V3Ni [Pm-3n]; r²SCAN; reflectance at a wavelength of 450 nm 60 %; reflectance at a wavelength of 550 nm 70 %; reflectance at a wavelength of 633 nm 71 %; reflectance at a wavelength of 650 nm 71 %
Ru2ZnSb [Fm-3m]; r²SCAN; reflectance at a wavelength of 450 nm 48 %; reflectance at a wavelength of 550 nm 51 %; reflectance at a wavelength of 633 nm 44 %; reflectance at a wavelength of 650 nm 43 %
GaTi2N [P63/mmc]; r²SCAN; reflectance at a wavelength of 450 nm 53 %; reflectance at a wavelength of 550 nm 57 %; reflectance at a wavelength of 633 nm 51 %; reflectance at a wavelength of 650 nm 51 %
PtPdLa2 [Amm2]; r²SCAN; reflectance at a wavelength of 450 nm 43 %; reflectance at a wavelength of 550 nm 44 %; reflectance at a wavelength of 633 nm 51 %; reflectance at a wavelength of 650 nm 50 %
AgCuPd2 [R-3m]; r²SCAN; reflectance at a wavelength of 450 nm 56 %; reflectance at a wavelength of 550 nm 61 %; reflectance at a wavelength of 633 nm 63 %; reflectance at a wavelength of 650 nm 63 %
CuCaSrGe2Si [Fmmm]; r²SCAN; reflectance at a wavelength of 450 nm 47 %; reflectance at a wavelength of 550 nm 44 %; reflectance at a wavelength of 633 nm 42 %; reflectance at a wavelength of 650 nm 41 %
Ru3HfSc2 [P4/mmm]; r²SCAN; reflectance at a wavelength of 450 nm 41 %; reflectance at a wavelength of 550 nm 47 %; reflectance at a wavelength of 633 nm 43 %; reflectance at a wavelength of 650 nm 41 %
In3Cu2Sc3 [P-62m]; r²SCAN; reflectance at a wavelength of 450 nm 43 %; reflectance at a wavelength of 550 nm 53 %; reflectance at a wavelength of 633 nm 55 %; reflectance at a wavelength of 650 nm 55 %
Sc3GeTe2 [C2/c]; r²SCAN; reflectance at a wavelength of 450 nm 38 %; reflectance at a wavelength of 550 nm 39 %; reflectance at a wavelength of 633 nm 38 %; reflectance at a wavelength of 650 nm 39 %
Ti4Mn3Co [P4/mmm]; r²SCAN; reflectance at a wavelength of 450 nm 55 %; reflectance at a wavelength of 550 nm 52 %; reflectance at a wavelength of 633 nm 52 %; reflectance at a wavelength of 650 nm 52 %
FeHfGe [I4/mmm]; r²SCAN; reflectance at a wavelength of 450 nm 41 %; reflectance at a wavelength of 550 nm 47 %; reflectance at a wavelength of 633 nm 50 %; reflectance at a wavelength of 650 nm 50 %
Bi2Pd5 [Cccm]; r²SCAN; reflectance at a wavelength of 450 nm 58 %; reflectance at a wavelength of 550 nm 62 %; reflectance at a wavelength of 633 nm 63 %; reflectance at a wavelength of 650 nm 63 %
In7Ca [Fm-3m]; r²SCAN; reflectance at a wavelength of 450 nm 85 %; reflectance at a wavelength of 550 nm 87 %; reflectance at a wavelength of 633 nm 88 %; reflectance at a wavelength of 650 nm 88 %
AlCu2Sr [R3m]; r²SCAN; reflectance at a wavelength of 450 nm 48 %; reflectance at a wavelength of 550 nm 61 %; reflectance at a wavelength of 633 nm 61 %; reflectance at a wavelength of 650 nm 63 %
SnPd8As2 [C2/m]; r²SCAN; reflectance at a wavelength of 450 nm 50 %; reflectance at a wavelength of 550 nm 55 %; reflectance at a wavelength of 633 nm 60 %; reflectance at a wavelength of 650 nm 60 %
As [Im-3m]; r²SCAN; reflectance at a wavelength of 450 nm 83 %; reflectance at a wavelength of 550 nm 85 %; reflectance at a wavelength of 633 nm 83 %; reflectance at a wavelength of 650 nm 83 %
Ga4PtIr3Sr2 [P-4m2]; r²SCAN; reflectance at a wavelength of 450 nm 53 %; reflectance at a wavelength of 550 nm 59 %; reflectance at a wavelength of 633 nm 59 %; reflectance at a wavelength of 650 nm 59 %
Y6SbP3S2 [C2/m]; r²SCAN; reflectance at a wavelength of 450 nm 30 %; reflectance at a wavelength of 550 nm 25 %; reflectance at a wavelength of 633 nm 23 %; reflectance at a wavelength of 650 nm 23 %
Zr2Cu3Ga4 [Cmce]; r²SCAN; reflectance at a wavelength of 450 nm 46 %; reflectance at a wavelength of 550 nm 49 %; reflectance at a wavelength of 633 nm 55 %; reflectance at a wavelength of 650 nm 55 %
Cu2La3 [P4/mbm]; r²SCAN; reflectance at a wavelength of 450 nm 55 %; reflectance at a wavelength of 550 nm 66 %; reflectance at a wavelength of 633 nm 69 %; reflectance at a wavelength of 650 nm 70 %
ZnSi2P3 [Imm2]; r²SCAN; reflectance at a wavelength of 450 nm 31 %; reflectance at a wavelength of 550 nm 29 %; reflectance at a wavelength of 633 nm 29 %; reflectance at a wavelength of 650 nm 32 %
Zn8Ni4Zr [I4/mmm]; r²SCAN; reflectance at a wavelength of 450 nm 54 %; reflectance at a wavelength of 550 nm 56 %; reflectance at a wavelength of 633 nm 57 %; reflectance at a wavelength of 650 nm 56 %
ZnCuPdZr [F-43m]; r²SCAN; reflectance at a wavelength of 450 nm 39 %; reflectance at a wavelength of 550 nm 39 %; reflectance at a wavelength of 633 nm 38 %; reflectance at a wavelength of 650 nm 42 %
ScNbPt6 [P4/mmm]; r²SCAN; reflectance at a wavelength of 450 nm 62 %; reflectance at a wavelength of 550 nm 61 %; reflectance at a wavelength of 633 nm 60 %; reflectance at a wavelength of 650 nm 60 %
Pt8Ge [I4/mmm]; r²SCAN; reflectance at a wavelength of 450 nm 64 %; reflectance at a wavelength of 550 nm 65 %; reflectance at a wavelength of 633 nm 66 %; reflectance at a wavelength of 650 nm 67 %
Mg2PdAg [Fm-3m]; r²SCAN; reflectance at a wavelength of 450 nm 60 %; reflectance at a wavelength of 550 nm 64 %; reflectance at a wavelength of 633 nm 89 %; reflectance at a wavelength of 650 nm 91 %
LaRhGa4 [Pmma]; r²SCAN; reflectance at a wavelength of 450 nm 56 %; reflectance at a wavelength of 550 nm 63 %; reflectance at a wavelength of 633 nm 61 %; reflectance at a wavelength of 650 nm 61 %
CaAu2Sn2 [P4/nmm]; r²SCAN; reflectance at a wavelength of 450 nm 51 %; reflectance at a wavelength of 550 nm 51 %; reflectance at a wavelength of 633 nm 47 %; reflectance at a wavelength of 650 nm 49 %
RuMoV4 [P4/mmm]; r²SCAN; reflectance at a wavelength of 450 nm 61 %; reflectance at a wavelength of 550 nm 61 %; reflectance at a wavelength of 633 nm 60 %; reflectance at a wavelength of 650 nm 60 %
GaIrMg2 [P63/mmc]; r²SCAN; reflectance at a wavelength of 450 nm 53 %; reflectance at a wavelength of 550 nm 52 %; reflectance at a wavelength of 633 nm 44 %; reflectance at a wavelength of 650 nm 43 %
GaSc6Sb2 [P-62m]; r²SCAN; reflectance at a wavelength of 450 nm 37 %; reflectance at a wavelength of 550 nm 42 %; reflectance at a wavelength of 633 nm 51 %; reflectance at a wavelength of 650 nm 51 %
IrRh2Zr [P4/mmm]; r²SCAN; reflectance at a wavelength of 450 nm 55 %; reflectance at a wavelength of 550 nm 46 %; reflectance at a wavelength of 633 nm 62 %; reflectance at a wavelength of 650 nm 62 %